Calculated properties

Formula; Symmetry; System; Functional; Remark; K_0 [GPa]
InScY2P4; I-4m2, #119; -; PET-MAD-S 1.6 (machine-learned potential); -; 86
SnTa3Ge5; C2, #5; -; MACE-MPA-0 (machine-learned potential); -; 186
RhCoZrMg; P-42m, #111; on the lattice of MgZrRuRh; MACE-MPA-0 (machine-learned potential); -; 101
Ag3AuZn; P1, #1; -; PET-MAD-S 1.6 (machine-learned potential); -; 92
MgCuNiIn; F-43m; -; DFT (r2SCAN); -; 108
FePtCo14; Amm2; -; PET-OMat-S (machine-learned potential); -; 142
Pt3Fe5; I4/mmm, #139; -; DFT (r2SCAN); -; 202
AlZr2B; R-3m, #166; -; MACE-MPA-0 (machine-learned potential); -; 108
VMo2; P-3m1; -; PET-OMat-S (machine-learned potential); -; 231
Re2V; Fd-3m, #227; -; MACE-MPA-0 (machine-learned potential); -; 292
InNi2Cu2Zr; P-4m2, #115; -; PET-OMat-S (machine-learned potential); -; 138
AlMnB; C2/m, #12; -; hybrid DFT (HSE06); -; 205
SnIn2ZnN4; Pm, #6; -; PET-MAD-S 1.6 (machine-learned potential); -; 139
Hg2Mg5Se7; R3m, #160; -; PET-OMat-S (machine-learned potential); -; 44
TlBaO3; Pm-3m, #221; -; DFT (PBEsol); -; 106
Ni4Mn; I4/m, #87; -; DFT (LDA); doubtful; 238
ordered Al0.25Ga0.75N; Pmm2, #25; -; PET-OMat-S (machine-learned potential); -; 173
Ru3Ti; I4/mmm, #139; on the lattice of TiAl3; DFT (PBEsol); -; 151
RuNbLiGe; F-43m, #216; on the lattice of LiNbRuSi; DFT (r2SCAN); -; 208
NiCo5Te8; F-43m, #216; -; MACE-MPA-0 (machine-learned potential); -; 89
SnHgSe; P3m1, #156; -; DFT (r2SCAN); -; 24
MgSrS2O8; R-3, #148; -; SevenNet-l3i5 (machine-learned potential); -; 52
CuAg5; P4/mmm, #123; -; AM05; -; 119
Ni2TaZn; P4/mmm, #123; -; hybrid DFT (HSE06); -; 180